{"formula": "otherwise H-covered Si(001)-2×1", "case": "band of the antisymmetric Si-H stretch of SiH3 bonded to Si (4 modes per cell) at the reacting site after the step Si2H6(g) → SiH3* + SiH3* (at the two atoms of one dimer (bare Si and bare Si)), 2.4 nm² cell", "xc": "GGA-PBEsol", "remark": "the product may have lower forms", "harmonic wavenumber (intensity-weighted mean) [cm-1]": 2145}
{"formula": "α-cristobalite SiO2(101) with a surface NH2 density of 4.9 nm⁻²", "case": "band of the scissor of NH2 bonded to Si (the higher in wavenumber of 2 such; 4 modes per cell), 1.6 nm² cell", "xc": "GGA-PBEsol", "remark": "such values missed their lab check in r2SCAN+rVV10; one of several forms of this termination", "harmonic wavenumber (intensity-weighted mean) [cm-1]": 1535}